Computed values

Q: What does r²SCAN give for V2CS (P6_3/mmc) (remark: the magnetic order is undecided)?
A: The net magnetic moment μ is 0.00 μ_B/atom.

Q: What does PBE give for Ba4CdSi6 (P-6m2)?
A: The net magnetic moment μ is 0.00 μ_B/atom.

Task: estimate the r²SCAN result for Ga2Au2Sb (I4/mmm).
Answer: net magnetic moment μ 0.00 μ_B/atom

Q: What does r²SCAN give for PbAl6Si4 (R-3c)?
A: The net magnetic moment μ is 0.00 μ_B/atom.

Q: What does r2SCAN+rVV10 give for Tl6Sr7I2 (I4/mmm)?
A: The net magnetic moment μ is 0.00 μ_B/atom.

Q: What does r²SCAN give for SrS4O13 (P1)?
A: The net magnetic moment μ is 0.00 μ_B/atom.

Task: estimate the HSE06+D3 result for aluminum triiodide (AlI3) (R-3).
Answer: net magnetic moment μ 0.00 μ_B/atom

Task: estimate the r2SCAN+rVV10 result for Zn4CuTe4Br (Cm).
Answer: net magnetic moment μ 0.00 μ_B/atom

Q: What does PBEsol give for Nb2ScB6 (P6/mmm)?
A: The net magnetic moment μ is 0.00 μ_B/atom.

Task: estimate the LDA result for Sn3Pt2NiMg3 (I-4m2).
Answer: net magnetic moment μ 0.00 μ_B/atom

Q: What does r²SCAN give for La4PdTl12 (Im-3m)?
A: The net magnetic moment μ is 0.00 μ_B/atom.

Task: estimate the r²SCAN result for TaYC2 (R-3m).
Answer: net magnetic moment μ 0.00 μ_B/atom